{"compound": "wurtz-stannite Ag2CdS4Si", "system": "+1.2% shear strain between [010] and [100]", "method": "PBEsol", "wavenumber of the lowest-lying optical phonon at the Brillouin zone centre (negative if imaginary) [cm^-1]": 33.17}
{"compound": "Bi2Sb2S3", "space_group": "R-3m", "method": "HSE06+D3(BJ)", "wavenumber of the lowest-lying optical phonon at the Brillouin zone centre (negative if imaginary) [cm^-1]": 35.10}